DFT results

When M'-gadolinium orthotantalate is calculated with r2SCAN, the maximum local spin moment is 6.929 μ_B.

We ran HSE06 on a neutral Cu vacancy (VCu) (next to 9 Cu, 2 La and 1 Ni) in LaNiCu11 (space group P-1, #2) (calculated in a cell of 26 atoms) and found that its DOS within ~0.4 eV of E_F is 0.284 states/eV per atom.

We ran EAM (force field) on the CoAg3Cu2 (100) surface (space group C2/m, #12) (slab thickness = 12.3 Å) and found that its surface energy γ is 1.23 J/m².

When substitutional Li (LiAl) in hcp aluminium (Li doping level: 2.78%) is calculated with WC (remark: doubtful), the DOS within ~0.4 eV of E_F is 0.375 states/eV per atom.